Simulation summary

- InNi6PdSbSn3 in Pmm2: r²SCAN+rVV10 (remark: doubtful: it includes the strain energy of another functional's geometry) ΔE_mix vs. Pmm2 Ni6In2Sn3Sb and Pmm2 Ni6Pd2Sn3Sb -12.39 meV per atom